First-principles data

- PaP<sub>2</sub>O<sub>6</sub>F<sub>2</sub> (P-3m1): r2SCAN+rVV10 electron eff. mass (ab plane) 4.1 m₀